* reduced-density amorphous InGaZnO4 (ρ = 5.53 g cm⁻³), O atom (bonded to 1 In, 1 Ga and 1 Zn; 3.65 Å from the defect) at interstitial H (charge -1; as H on metal; nearest metals Zn at 1.8 Å, In at 1.9 Å, Ga at 2.6 Å, Zn at 2.7 Å and Ga at 3.4 Å): r2SCAN (remark: not checked against measurements; a learned potential made the glass; usually not the lowest form at this charge; without the cell's charged background, about 0.2 eV higher per unit of positive charge; with the core hole its sign may differ) initial-state O 1s core-level binding energy shift relative to the O average in the defect-free film -0.37 eV, initial-state oxygen 1s core-electron binding energy minus that of the same atom without the defect -0.04 eV